Simulation summary

[DFT (r2SCAN)] orthorhombic MnFe5 (Cmmm, #65): mean Bader charge (Mn) = 0.25 e, mean Bader charge (Fe) = -0.05 e